Calculated properties

r2SCAN meta-GGA run on (0001) PbCdF6 surface (R-3, No. 148) finished: surface formation energy = 0.46 J m⁻²
DFT (PBEsol) run on LiNbB4 (Immm) finished: ρ_calc = 4.50 g/cc, decomposition energy (negative if stable) = 78 meV/atom, total density of states (TDOS) at E_F = 0.21 per eV per atom
r2SCAN meta-GGA run on Al8Ti3N12 (Cm, No. 8) finished: magnetic moment per atom = 0.00 Bohr magnetons per atom
r2SCAN meta-GGA run on Cs4GaAlBi4 (Pnma) finished: heat of formation = -0.47 eV per atom
r2SCAN meta-GGA run on Ti3B4N (R-3m, No. 166) finished: heat of formation = -1.27 eV per atom
r2SCAN meta-GGA run on (11-20) Sc4Zr2Tc3Al3 surface (P-3m1, No. 164) finished: workfunction = 3.93 eV
r2SCAN+rVV10 run on Zn2InPSe2 (P3m1, No. 156) finished: heat of formation = -0.65 eV per atom
AMSET (on r2SCAN's bands) run on HgCdAsI (Pna21, No. 33), wavelength: 355, thickness: 2000, diameter: 80, bias: 5, gap: HSE06, bands: semilocal finished: photodiode electron mobility μ_n = 69.0 cm²/(V s), photodiode hole mobility μ_h = 3.2 cm²/(V s)